Simulation summary

Tl2MoNaF6 in Fm-3m was studied in DFT (r2SCAN), where its highest spin moment of any atom equals 2.555 Bohr magnetons.
Within r²SCAN+SOC, Al3Au2IrHf3 (10-10) in P-62m (17.3 Å thick film) is found to have a near-Fermi-level density of states (DOS, window half-width ≈ 0.2 eV) of 0.460 states/eV per atom.
Within MACE-MPA-0+D3(BJ) (machine-learned potential), Be2Si2As3P in C2 is found to have a Voigt–Reuss–Hill shear modulus of 48.00 GPa, a VRH Young's modulus of 122.9 GPa, a maximum phonon frequency at Γ (simulation cell) of 581.5 cm-1, a BeSiP2–BeSiAs2 mixing energy (I-42d endmembers as reference) of -0.106 meV per atom, a polycrystalline Poisson's ratio ν (Hill average) of 0.280 and an aggregate compressional wave velocity VP of 6.424 km s⁻¹.
W5Ti2 in R-3m was studied in MACE-MPA-0 (machine-learned potential), where its ΔHf equals -0.08 eV/atom.
Within hybrid DFT (HSE06), a vanadium substitutional on germanium (site 2 of 2) in alpha-germanium nitride (1 out of 12) (remark: doubtful) is found to have a calculated widest band gap in the vicinity of the Fermi level of 2.296 eV.
Within DFT-LDA, YO2 (010) in C2/m (9.3 Å thick film) is found to have an E_vac − E_CBM of 1.67 eV.
Within DFT (PBEsol), IrTaHf2 (110) in P4/mmm (9.2 Å thick film) is found to have a near-Fermi-level density of states (DOS, window half-width ≈ 0.2 eV) of 0.831 states/eV per atom.
An indium substitutional on palladium in palladium diselenide in Pa-3 (1 out of 8) was studied in DFT (PBEsol), where its ΔE_sub equals 0.35 eV.
A zirconium substitutional on titanium (site 5 of 5) in Ti5HfC2N4 in Pmm2 (1 out of 20) was studied in hybrid DFT (HSE06), where its near-Fermi-level density of states (DOS, window half-width ≈ 0.4 eV) equals 0.271 states/eV per atom.
Within DFT (r2SCAN), Cu2V (100) in I4/mmm (8.8 Å thick film) is found to have a near-Fermi-level density of states (DOS, window half-width ≈ 0.2 eV) of 0.682 states/eV per atom, a spin polarisation of the electronic states near the Fermi level of 0.69 % and a highest spin moment of any atom of 2.437 Bohr magnetons.
Pd4PtMg (010) in Cmmm (11.6 Å thick film) was studied in DFT (r2SCAN), where its surface energy per unit area equals 1.66 J/m2.
Within r²SCAN+D3(BJ), a bismuth substitutional on tellurium (site 1 of 3) in a sheet of Pt4S2Se3Te3 (1 out of 6) is found to have a calculated energy of the lowest unoccupied state relative to the highest occupied state of 0.000 eV.
A film, in (10-11) orientation, of Au3Ba4 (approximately 9 Å thick, with Sr on the outermost Ba sites) was studied in BLYP, where its near-Fermi-level density of states (DOS, window half-width ≈ 0.2 eV) equals 0.821 states/eV per atom.
Within hybrid DFT (HSE06), UZr3S4Se4 in Pm is found to have a highest spin moment of any atom of 1.849 Bohr magnetons.
Cu3Pt (100) in I4/mmm (5.6 Å thick film) was studied in rev-vdW-DF2, where its near-Fermi-level density of states (DOS, window half-width ≈ 0.2 eV) equals 0.372 states/eV per atom.
Within MACE-MPA-0 (machine-learned potential), AuCa2O2Br (11-20) in R-3m (5.7 Å thick film) is found to have a surface energy per unit area of 0.72 J/m2.